Calculated properties

DFT (PBEsol) gives GeSc2Se2Te2 (space group I-4m2) (+1.5% biaxial strain in the (001) plane) an a of 5.682 Å, a c lattice constant of 11.40 Å, a crystallographic density D_x of 5.194 g/cm3, a mean nearest-neighbour distance of 2.777 Å, a min. Sc–1NN distance of 2.720 Å and a distance from Sc to its farthest first-shell neighbor of 2.844 Å.
DFT (PBE) gives GaAlN₂ (space group P3m1, trigonal) ([0001], [11̄00] shear strain component = +4.5%) a computed energy band gap of 2.51 eV.
DFT (PBEsol) predicts that WCo3 (space group Pm-3m) has a crystallographic density D_x of 13.39 g/cm3, a mean nearest-neighbour distance of 2.510 Å, an a of 3.549 Å and an avg. NN distance at the W site (12 neighbors) of 2.510 Å.
r2SCAN+rVV10 predicts that SiGe₇ (space group Cm, monoclinic) (biaxial ε_∥ = +2%, (010) plane) has a volume per atom of 23.1 Å^3/atom.
DFT-LDA gives CoNi₄Si₁₀ (space group I4/m, tetragonal) (pressurized to 5 GPa) a volume per atom of 12.3 Å^3/atom.
GW (G₀W₀@PBE) gives rock-salt lithium chloride (biaxial ε_∥ = -1%, (110) plane) a computed min. direct gap of 9.269 eV. In the lab, unstrained LiCl (NaCl structure, Fm-3m) shows a band gap of 9.5 eV (approximate value).
PW91 gives LaAgW2O8 (space group C2/m) (-3% biaxial strain in the (001) plane, other dimensions held) a computed energy band gap of 2.73 eV.
rev-vdW-DF2 gives Mo₂STe₃ (space group P3m1, trigonal) (biaxial ε_∥ = +2%, (0001) plane) (remark: doubtful) an energy difference ΔE with respect to the unstrained lattice of 9.204 meV per atom.